Computed values

gaseous NiH(iPr-amd), name: (N,N'-diisopropylacetamidinato)hydridonickel by G0W0@ωB97X-D3(BJ)//ωB97X-D3(BJ) (remark: not checked against measurements) → binding energy of occupied level 43 (counted from the highest, with levels of like energy grouped) 18.8 eV, binding energy of occupied level 44 (counted from the highest, with levels of like energy grouped) 20.2 eV, binding energy of occupied level 45 (counted from the highest, with levels of like energy grouped) 22.3 eV, binding energy of occupied level 46 (counted from the highest, with levels of like energy grouped) 23.5 eV, binding energy of occupied level 47 (counted from the highest, with levels of like energy grouped) 23.6 eV, binding energy of occupied level 48 (counted from the highest, with levels of like energy grouped) 25.0 eV